First-principles data

formula	space group	functional	plasma energy ħω_p [eV]	Fermi-surface rms average of v$_F$ [×10⁵ m/s]	product of electrical resistivity ρ and carrier mean free path λ [×10⁻¹⁶ Ω m²]	smallest principal plasma frequency [eV]	largest intraband plasma frequency [eV]	resistivity scaling figure of merit ρλ for the best axis [×10⁻¹⁶ Ω m²]
VCu$_4$Zn$_5$	No. 123	r2SCAN meta-GGA	5.67	7.67	12.7	3.65	6.44	10.4
TiGaAl	No. 141	r2SCAN meta-GGA	3.50	5.00	20.7	3.02	3.72	18.0